First-principles data

With DFT (PBEsol), we obtain for the band of the Si-O stretch of OH bonded to Si (mixed with the motion of the slab's own bonds; the higher in wavenumber of 2 such; 4 modes per cell) at the reacting site before the step O-H* + O-MoOCl3* → (O)2MoOCl2* + HCl (earlier: MoOCl4 binds at O-H and loses Cl as HCl) on amorphous SiO$_2$ with a surface OH density of 4.1 nm⁻² (1.5 nm² cell) (remark: such values missed their lab check in r2SCAN+rVV10; one small patch, and a learned potential made the glass) a harmonic wavenumber (intensity-weighted mean) of 1006 cm-1. Calculations on the band of the antisymmetric C-F stretch of CF bonded to C and two F (the higher in wavenumber of 2 such; one mode per cell) at the reacting site after the step OH* + CF3COOH → O2CCF3* + H2O on hydroxylated m-HfO$_2$($\bar{1}$11) with 2.3 terminal and 2.3 bridging OH groups per nm² (1.3 nm² cell) with rev-vdW-DF2 (remark: such values missed their lab check in r2SCAN+rVV10; the product may have lower forms) yield a harmonic wavenumber of 1171 cm-1. Calculations on the band of the O-H stretch of hydrogen-bonded OH bonded to Ga and In (one mode per cell) at the reacting site after the step O-GaMe2* + H2O → O-GaMe(OH)* + CH4 (earlier: GaMe3 binds at O-H and loses Me as CH4) on amorphous InGaZnO$_4$ with a surface OH density of 6.9 nm⁻² (1.2 nm² cell) with DFT (PBEsol) (remark: such values missed their lab check in r2SCAN+rVV10; one small patch, and a learned potential made the glass; the product may have lower forms) yield a harmonic wavenumber of 3256 cm-1. With r²SCAN+rVV10, we obtain for the band of the Si-H stretch of SiH bonded to three Si (one mode per cell) at the reacting site before the step N-H* + Hf(NEtMe)4 → N-Hf(NEtMe)3* + HNEtMe on dimerized Si(100)-(2×1) slab with one Si–NH$_2$ and one Si–H bond per dimer (all Si–NH$_2$ on the same side of the row) (1.2 nm² cell) a harmonic wavenumber of 2123 cm-1, an anharmonic wavenumber (Morse estimate) of 2041 cm-1 and a harmonic wavenumber with D in place of H of 1527 cm-1.